Simulation summary

Compound & Case & Method & Remark & Result \\
\hline
oxygen vacancy (V_O) in amorphous indium gallium zinc oxide with In:Ga:Zn = 1:4:1 & averaged across sites & HISS & a learned potential made the glass; leaves out levels buried in the valence band, so may be too shallow; some of its traps are shallow in r2SCAN, and may ionise in a larger cell & filled KS defect level vs. CBM, q = 0 -2.57 eV \\
interstitial H in amorphous In-Ga-Zn oxide (In:Ga:Zn = 3:1:2) & mean over sites & HISS & a learned potential made the glass; not checked against measurements; leaves out levels buried in the valence band, so may be too shallow; some of its traps are shallow in r2SCAN, and may ionise in a larger cell & filled Kohn-Sham defect level relative to the conduction band minimum (charge -1, as a hydroxyl beside two trapped electrons) -0.99 eV \\